DFT results

We ran GGA-PBEsol on the band of the bend of OH bonded to Si (mixed with the Si-O stretch of OH bonded to Si; the higher in wavenumber of 2 such; one mode per cell) at the reacting site after the step O-SiMe3* + ZrCl4 → O-ZrCl3* + SiMe3Cl (earlier: SiMe3(NMe2) binds at O-H and loses NMe2 as HNMe2) on low-cristobalite SiO2(101) (single-silanol coverage: 4.9 nm⁻²) (1.6 nm² cell) (remark: not checked against measurements; the product may have lower forms; rough, from few k-points) and found that its in-plane IR intensity per cell (x + y) is 130 km/mol.